Computed values

W2Se3Te [Pmm2], neutral W vacancy (site 4 of 4), 24-atom cell, from the pure elements by rVV10 => formation energy 3.00 eV
Ni2AuZn [#123] by PBEsol+DMFT => theoretical band gap Eg 0.00 eV
Ru2Co3Ni5Ag6 [#1] by DFT-HSE06 (remark: doubtful: it includes the strain energy of another functional's geometry) => mixing energy relative to RuCo4Ag3 and RuNi4Ag3 in the Cm structure -6.878 meV per atom
TiMoC(11-20) slab [#160], film 6.0 angstroms in thickness by r²SCAN+SOC => near-Fermi-level density of states (DOS, window half-width ≈ 0.2 eV) 0.822 states/eV per atom
β-W-type Nb3In, indium-site mercury (Hg(In)), substituted fraction x = 1/8 by OFR2 => near-Fermi-level density of states (DOS, window half-width ≈ 0.4 eV) 1.282 states/eV per atom
Cu2InAlTe4 [#121], copper-site silver (Ag(Cu)), doped with 6.25% silver by DFT-HSE06 => theoretical largest gap near EF 1.150 eV, theoretical occupied-unoccupied gap 1.150 eV
Ca2MgAg3 [#164], calcium-site sodium (Na(Ca)) (site 2 of 3), substituted fraction x = 1/12 by DFT-PBEsol => substitutional energy 0.92 eV
YSc4AlN6 [#6], scandium-site hafnium (Hf(Sc)) (site 4 of 4), substituted fraction x = 1/16 by DFT-r2SCAN (remark: doubtful: the cells may differ in a second way, such as a distortion that only some of them made, so their differences needn't come from the stated change) => substitutional energy -0.32 eV